Formula; Space group; Functional; Coulomb pseudopotential μ* for a phonon energy of 25 meV
Sc2HfTi6; P6/mmm; a calculation of the electrons' pair interaction (RPA screening on LDA's bands, with Morel-Anderson retardation); 0.11
Sc2Zr3Te6; P-31m; a calculation of the electrons' pair interaction (RPA screening on LDA's bands, with Morel-Anderson retardation); 0.11
V2Cr2SiB6; Cmmm; a calculation of the electrons' pair interaction (RPA screening on LDA's bands, with Morel-Anderson retardation); 0.12
CaNiBN; P4/nmm; a calculation of the electrons' pair interaction (RPA screening on LDA's bands, with Morel-Anderson retardation); 0.08
Sn6SbAs7; R-3; a calculation of the electrons' pair interaction (RPA screening on LDA's bands, with Morel-Anderson retardation); 0.07
YTc4Si2; Cmmm; a calculation of the electrons' pair interaction (RPA screening on LDA's bands, with Morel-Anderson retardation); 0.13